Calculated properties

Q: What does HSE give for an interstitial nitrogen atom in wurtzite ZnO (lowest-energy configuration for each charge state) (remark: not checked against measurements)?
A: The relaxation volume (charge 0) is 12.1 Å³, the slope of the formation energy with tensile biaxial strain in the (001) plane (charge 0) is -130 meV/%, the slope of the formation energy with tensile strain under uniaxial stress along [100] (charge 0, minimum over orientations) is -48 meV/% and the slope of the formation energy with tensile strain under uniaxial stress along [100] (charge 0, maximum over orientations) is -14 meV/%.

Q: What does HSE give for interstitial H in diamond-cubic Ge [Fd-3m] (in the lowest form on its migration path) (remark: the same calculation in r2SCAN missed its lab check)?
A: The relaxation volume (charge +1, Fermi level at the valence band top) is 12.5 Å³ and the relaxation volume (charge +1, Fermi level at the conduction band bottom) is 20.7 Å³.

Q: What does GGA-PBEsol give for an interstitial zirconium atom in anatase TiO2 (in the lowest-energy configuration along its migration path) (remark: not checked against measurements)?
A: The relaxation volume (charge +4, Fermi level at the valence band top) is 26.0 Å³ and the relaxation volume (charge +4, Fermi level at the conduction band bottom) is 21.2 Å³.

Task: estimate the HSE result for an interstitial silicon atom in alpha-Al2O3 [R-3c, no. 167] (in the lowest-energy configuration along its migration path) (remark: not checked against measurements).
Answer: relaxation volume (charge 0) 27.9 Å³